DFT results

rev-vdW-DF2 gives an ordered monolayer of the thiol C12H26S (R-SH → RS* + ½ H2, R = dodecyl) on bare Al(111) (remark: this kind of calculation missed its lab check) a most favourable monolayer density in terms of energy per molecule (of 3.63, 4.15 and 4.84) of 3.63 molecules/nm².